{"formula": "BaAg2In9", "sg": "P6/mmm", "xc": "r2SCAN meta-GGA", "ħω_p (intraband, unscreened) [eV]": 5.60, "smallest principal value of unscreened ħω_p [eV]": 5.28, "lowest volume plasmon energy E_p [eV]": 10.37, "plasmonic quality factor −ε_1/ε_2 at 633 nm": 1.3, "α_s (opaque sample) [%]": 20, "VLT (10 nm film) [%]": 19}
{"formula": "Ca4Pt3Cu", "sg": "Pmm2", "xc": "r2SCAN meta-GGA", "ħω_p (intraband, unscreened) [eV]": 3.51, "smallest principal value of unscreened ħω_p [eV]": 2.64, "lowest volume plasmon energy E_p [eV]": 7.36, "α_s (opaque sample) [%]": 50, "VLT (10 nm film) [%]": 31, "energy width ΔE of the hyperbolic window [eV]": 0.00}
{"formula": "Ag2AuAsTe4", "sg": "P2/m", "xc": "r2SCAN+rVV10", "ħω_p (intraband, unscreened) [eV]": 2.92, "smallest principal value of unscreened ħω_p [eV]": 2.14, "lowest volume plasmon energy E_p [eV]": 16.07, "plasmonic quality factor −ε_1/ε_2 at 633 nm": 0.23, "α_s (opaque sample) [%]": 34, "VLT (10 nm film) [%]": 13}
{"formula": "BaPdIn", "sg": "P2_13", "xc": "r2SCAN meta-GGA", "ħω_p (intraband, unscreened) [eV]": 2.94, "lowest volume plasmon energy E_p [eV]": 9.14, "plasmonic quality factor −ε_1/ε_2 at 633 nm": 0.16, "α_s (opaque sample) [%]": 48, "VLT (10 nm film) [%]": 34, "average interband contribution to Im(ε) in the 800–2500 nm range": 19}
{"formula": "La2RhPt6B", "sg": "R-3m", "xc": "r2SCAN meta-GGA", "ħω_p (intraband, unscreened) [eV]": 3.70, "plasmonic quality factor −ε_1/ε_2 at 633 nm": 0.02, "α_s (opaque sample) [%]": 40, "VLT (10 nm film) [%]": 22, "energy width ΔE of the hyperbolic window [eV]": 0.00, "average interband contribution to Im(ε) in the 800–2500 nm range": 43}
{"formula": "SrCuAuGe2", "sg": "I-4m2", "xc": "r2SCAN meta-GGA", "ħω_p (intraband, unscreened) [eV]": 5.68, "smallest principal value of unscreened ħω_p [eV]": 5.11, "lowest volume plasmon energy E_p [eV]": 13.77, "α_s (opaque sample) [%]": 45, "VLT (10 nm film) [%]": 37, "energy width ΔE of the hyperbolic window [eV]": 0.00}
{"formula": "PtAgSb", "sg": "F-43m", "xc": "r2SCAN meta-GGA", "ħω_p (intraband, unscreened) [eV]": 6.82, "lowest volume plasmon energy E_p [eV]": 13.10, "plasmonic quality factor −ε_1/ε_2 at 633 nm": 1.8, "α_s (opaque sample) [%]": 32, "VLT (10 nm film) [%]": 62, "average interband contribution to Im(ε) in the 800–2500 nm range": 24}
{"formula": "Sc2Pd4CuSn", "sg": "R-3m", "xc": "r2SCAN meta-GGA", "ħω_p (intraband, unscreened) [eV]": 4.74, "smallest principal value of unscreened ħω_p [eV]": 4.31, "lowest volume plasmon energy E_p [eV]": 12.33, "plasmonic quality factor −ε_1/ε_2 at 633 nm": 0.33, "α_s (opaque sample) [%]": 42, "VLT (10 nm film) [%]": 44}